Calculated properties

PBE gives a neutral In vacancy in ScInAlN3 (P3m1) (24-atom cell, from the pure elements) a formation energy E_f of 3.86 eV.